When the Si(100)-(2×1) surface bearing one NH₂ and one H per Si–Si dimer (all NH₂ on the same side of the row) plus adsorbed atomic fluorine (0.85/nm² coverage) is calculated with r2SCAN+rVV10 (remark: a bond of the surface opens), the shortest bond from adsorbate F to surface Si is 1.62 Å.

We ran rev-vdW-DF2 on adsorbed F atom on CoSi(100) with mixed Co–Si termination and found that its shortest bond from adsorbate F to surface Si is 1.64 Å.

We ran rev-vdW-DF2 on MoF₆ on the bare (010) surface of orthorhombic NiSi (Pnma, b the shortest lattice parameter) (non-dissociative adsorption, θ = 0.89 nm⁻²) (remark: may include a relaxation of the slab itself; partly dissociated, with a bond stretched by over 18%; the thin slab distorts; the surface is metastable, as it has a lower form; at best metastable, as a reacted form is lower in r2SCAN+rVV10) and found that its shortest bond from adsorbate F to surface Si is 1.71 Å.